r2SCAN meta-GGA run on rhombohedral Ti2MoCr (R-3m) finished: density = 6.46 g/cm3, energy above the lowest-energy combination of other phases = 34 meV atom⁻¹, cohesive energy Ec = 4.65 eV atom⁻¹, N(EF) = 0.83 per eV per atom
r2SCAN+U run on CoPd2ZrO6 (Cm) finished: density = 6.64 g/cm3
r2SCAN meta-GGA run on tetragonal BaGdO (P4/nmm) finished: density = 4.91 g/cm3, cohesive energy Ec = 4.99 eV atom⁻¹, N(EF) = 0.39 per eV per atom
r2SCAN meta-GGA run on Cs4LiInSn3 (P1) finished: density = 3.61 g/cm3, energy above the lowest-energy combination of other phases = 60 meV atom⁻¹, cohesive energy Ec = 2.14 eV atom⁻¹
r2SCAN meta-GGA run on BaMnSbSe4 (Pnma) finished: density = 5.15 g/cm3, energy above the lowest-energy combination of other phases = 73 meV atom⁻¹, cohesive energy Ec = 3.59 eV atom⁻¹
r2SCAN meta-GGA run on trigonal Li3CaAgSeI4 (P3m1) finished: density = 3.95 g/cm3, energy above the lowest-energy combination of other phases = 47 meV atom⁻¹, cohesive energy Ec = 3.04 eV atom⁻¹
DFT (PBEsol) run on tetragonal Co4Pd6Pt4Be (I4/mmm) finished: density = 13.97 g/cm3, energy above the lowest-energy combination of other phases = 48 meV atom⁻¹, N(EF) = 1.32 per eV per atom
r2SCAN meta-GGA run on HfNbMn3Al (P63mc) finished: density = 8.27 g/cm3, energy above the lowest-energy combination of other phases = 2 meV atom⁻¹, cohesive energy Ec = 4.59 eV atom⁻¹, N(EF) = 0.65 per eV per atom
r2SCAN meta-GGA run on rhombohedral HfFe3 (R-3m) finished: density = 10.30 g/cm3, energy above the lowest-energy combination of other phases = 38 meV atom⁻¹, cohesive energy Ec = 5.25 eV atom⁻¹, N(EF) = 0.38 per eV per atom
optB86b-vdW run on monoclinic As2TeSeS (P2_1/c) finished: density = 5.02 g/cm3, energy above the lowest-energy combination of other phases = 15 meV atom⁻¹
r2SCAN meta-GGA run on Cu7Zn7In (P21/m), no spin finished: density = 8.40 g/cm3, cohesive energy Ec = 2.76 eV atom⁻¹, N(EF) = 0.244 per eV per atom
r2SCAN+rVV10 run on triclinic Fe2SeS2 (P-1) finished: density = 5.07 g/cm3, energy above the lowest-energy combination of other phases = 52 meV atom⁻¹, cohesive energy Ec = 4.19 eV atom⁻¹, N(EF) = 0.12 per eV per atom
r2SCAN meta-GGA run on orthorhombic SrZnAl2S5 (C222) finished: density = 3.01 g/cm3, energy above the lowest-energy combination of other phases = 102 meV atom⁻¹, cohesive energy Ec = 4.24 eV atom⁻¹
r2SCAN meta-GGA run on GeWO5 (Pmc21) finished: density = 5.93 g/cm3, cohesive energy Ec = 5.77 eV atom⁻¹
r2SCAN meta-GGA run on tetragonal Li4Cu9AlAs2Cl2 (P4mm) finished: density = 5.51 g/cm3, energy above the lowest-energy combination of other phases = 32 meV atom⁻¹, cohesive energy Ec = 3.59 eV atom⁻¹, N(EF) = 0.16 per eV per atom
r2SCAN meta-GGA run on tetragonal Sc4Mg3Ag3 (P4/mmm) finished: density = 4.57 g/cm3, energy above the lowest-energy combination of other phases = 22 meV atom⁻¹, cohesive energy Ec = 3.14 eV atom⁻¹, N(EF) = 0.35 per eV per atom